ZrTiGe (I4/mmm, tetragonal); PBE; formation energy: -0.74 eV per atom
CaC2-type barium peroxide; r2SCAN; formation energy: -2.09 eV per atom; vs expt.: formation enthalpy -2.19 eV/atom (298 K)
CoMnRh2O6 (R3, rhombohedral); r2SCAN+U; formation energy: -1.30 eV per atom
Tm2Te4O11 (C2/c, monoclinic); r2SCAN+rVV10; formation energy: -2.09 eV per atom
Ba4Pt7Si2 (R-3m, rhombohedral); r2SCAN; formation energy: -0.93 eV per atom
cesium nickel bromide (P63/mmc, hexagonal); r2SCAN+rVV10; formation energy: -1.25 eV per atom
LiNi3Si (R3m); LDA; formation energy: -0.45 eV per atom
thallium cadmium triiodide (R3c, rhombohedral); r2SCAN+rVV10; formation energy: -0.65 eV per atom
Tl2Ca2O5 (Cmcm, orthorhombic); PBE; formation energy: -1.66 eV per atom
PrRe2Os2B4 (P-4, tetragonal); PBE; formation energy: -0.34 eV per atom
RbAg2F7 (Pnma, orthorhombic); r2SCAN; formation energy: -1.60 eV per atom
Rh2Pt7B (P-6m2, hexagonal); r2SCAN; formation energy: -0.09 eV per atom
LiHoF4 (P2/m); r2SCAN+rVV10; formation energy: -4.05 eV per atom
EuNiSi (I41md, tetragonal); r2SCAN; formation energy: -0.56 eV per atom
CaLa2MgAl2 (Amm2, orthorhombic); r2SCAN; formation energy: -0.28 eV per atom
Ba3Si4B4O17 (P1, triclinic); r2SCAN; formation energy: -3.02 eV per atom
Lu2Sc3O7 (C2/m, monoclinic); PBE; formation energy: -3.39 eV per atom
CaMg2 (P6/mmm), no spin; PBE; formation energy: -0.05 eV per atom; vs expt.: CaMg2 (Laves phase, P63/mmc): formation enthalpy -40.2 kJ/mol (298 K, Sn solution calorimetry)
Ba2Cd17 (R-3m, rhombohedral); r2SCAN; formation energy: -0.21 eV per atom
ScVSi (Pnma); PBE; formation energy: -0.58 eV per atom
K5As2O4(N3)3 (P1, triclinic); r2SCAN+rVV10; formation energy: -0.76 eV per atom
zinc cyanamide (R-3m, rhombohedral); PBE; formation energy: 0.04 eV per atom
Tl2PtCl4 (P4/mmm, tetragonal); r2SCAN; formation energy: -0.97 eV per atom
Li5MgZnN3 (R3m); r2SCAN; formation energy: -0.51 eV per atom
Sr2GaRuO6 (P4/mcc); r2SCAN; formation energy: -2.27 eV per atom
ikaite (CaCO3·6H2O); r2SCAN+D3; formation energy: -1.37 eV per atom
AgIBr (Cmce, orthorhombic); r2SCAN+rVV10; formation energy: -0.27 eV per atom
CoPtF6 (R-3, rhombohedral); r2SCAN; formation energy: -1.84 eV per atom
iron germanium sulfide (I-42m, tetragonal); r2SCAN; formation energy: -0.34 eV per atom
lithium manganese silicate (I-42m, tetragonal); r2SCAN; formation energy: -2.54 eV per atom
Ac2O2(CN2) (Cmce, orthorhombic); PBE; formation energy: -2.05 eV per atom
MnWCl7 (P42/mmc, tetragonal); r2SCAN+U; formation energy: -1.15 eV per atom